First-principles data

## AgMg₂InS₄ [Pmn2₁], elements: metals
DFT-r2SCAN results
lowest energy change on exchanging the positions of two dissimilar atoms: 0.33 eV

## Sr₃Ni₄As₄ [Immm]
r²SCAN+rVV10 results
calculated density: 6.29 g/cm^3
energy relative to competing phases: 44 meV/atom
crystal binding energy relative to isolated atoms: 4.23 eV/atom
density of states at the Fermi energy: 0.61 per eV per atom

## Cd₂AsBr [I4̄2d]
DFT-HSE06 results
theoretical E_gap: 1.37 eV

## CdIn₄Sb₄S [Imm2]
r²SCAN+rVV10 results
enthalpy of formation: -0.28 eV/atom

## wurtzite-derived Mg₂SbN₃ [Cmc2₁]
r²SCAN+rVV10 results
calculated density: 4.38 g/cm^3
energy relative to competing phases: 28 meV/atom
crystal binding energy relative to isolated atoms: 4.05 eV/atom

## CaCu₄Al₂ [I4/mmm]
DFT-r2SCAN results
γ (most stable face and termination): 0.93 J m⁻²

## ordered Sr₀.₁₂₅Ca₀.₈₇₅ZnO₂ [Cm]
r²SCANh results
enthalpy of formation: -2.39 eV/atom

## Mn4Fe2Ga3 [P-3m1]
DFT-r2SCAN results
volume per atom: 13.6 Å³ per atom